Simulation summary

Crystal; System; Method; Remark; Result
fluorine-terminated silicon (100) in the 2×1 reconstruction (one F at each end of every dimer); one impact of a neutral 25 eV Ne atom, impinging normally, impact parameters 1.31 Å (Si, 2.5 Å below the top) and 0.63 Å (Si, 3.9 Å below the top), slab 0 K; PBEsol on r²SCAN geometries; "not checked against measurements; not converged with the k-mesh; one trajectory, not a mean"; lasting energy change (of the relaxed slab holding the Ne and whatever left it, at rest, over the untouched slab and the free projectile) 6.31 eV
hydroxylated monoclinic HfO2(-111), with 2.3 terminal OH and 2.3 bridging OH per nm², after adding 6.1 HF per nm²; one impact of a neutral 25 eV Ar atom, vertical incidence, aimed 0.1 Å from the highest Hf, line passing 1.56 Å from an H at z = +0.9 Å and 1.62 Å from an H at z = +0.8 Å (z up from the top), slab 0 K; r²SCAN+rVV10 on r²SCAN geometries; "not checked against measurements; a longer run might end differently; one trajectory, not a mean"; lasting energy change (of the relaxed slab and whatever left it, at rest, over the untouched slab and the free projectile) 4.30 eV
silanol-bearing α-cristobalite SiO2(101) (4.9 single SiOH/nm²); one impact of a neutral 25 eV Ar atom, normal incidence, b(H) = 0.60 Å and b(O) = 1.31 Å, with H 0.1 Å above and O 0.3 Å below the top, Ts = 0 K; PBEsol on r²SCAN geometries; "not checked against measurements; one trajectory, not a mean"; lasting energy change (of the relaxed slab holding the Ar and whatever left it, at rest, over the untouched slab and the free projectile) 2.21 eV
self-standing graphene sheet; one impact of a neutral 50 eV Ar atom, incidence along the surface normal, lateral distance 1.10 Å to one C at the top and 1.11 Å to another C at the top, slab temperature 0 K; RPBE on r²SCAN geometries; "not checked against measurements; a longer run might end differently; one trajectory, not a mean"; lasting energy change (of the relaxed slab and whatever left it, at rest, over the untouched slab and the free projectile) 7.69 eV
bare Mo(110); one impact of a neutral 5 eV Cl atom, incident along the normal, on a line that passes 0.87 Å from Mo at the top and 0.84 Å from Mo 2.1 Å below the top, slab at 0 K; RPBE on r²SCAN geometries; "not checked against measurements; one trajectory, not a mean"; lasting energy change (of the relaxed slab holding the Cl and whatever left it, at rest, over the untouched slab and the free projectile) -3.70 eV
β-Si3N4(0001) slab functionalized with 6.0 NH2 and 6.0 NH per square nanometre, onto which 5.3 HCl per square nanometre were added; one impact of a neutral 25 eV Ar atom, vertical incidence, aimed 0.1 Å from the highest Si, line passing 1.22 Å from an H at z = +4.1 Å and 0.33 Å from an H at z = +3.1 Å (z up from the top), slab 0 K; DFT-r2SCAN; "not checked against measurements; a longer run might end differently; an atom too slow to escape was removed all the same; one trajectory, not a mean"; lasting energy change (of the relaxed slab and whatever left it, at rest, over the untouched slab and the free projectile) 5.78 eV
adsorbate-free TiN(100); one impact of a neutral 5 eV Cl atom, incident along the normal, aimed at a point 0.1 Å from the highest Ti atom, on a line that passes 0.10 Å from Ti 0.2 Å below the top and 0.10 Å from N 2.2 Å below the top, slab at 0 K; DFT-r2SCAN; "not checked against measurements; one trajectory, not a mean"; lasting energy change (of the relaxed slab holding the Cl and whatever left it, at rest, over the untouched slab and the free projectile) -4.04 eV
GaN(0001) at an Cl coverage of 3/4 relative to the outermost Ga atoms; one impact of a neutral 35 eV Ar atom, impinging along the normal 0.1 Å from the top atom (Cl), path 0.13 Å from Cl raised 2.1 Å above the top and 0.40 Å from Ga at the top, 0 K substrate; PBEsol on r²SCAN geometries; "not checked against measurements; one trajectory, not a mean; too near zero to tell its sign"; lasting energy change (of the relaxed slab and whatever left it, at rest, over the untouched slab and the free projectile) 0.01 eV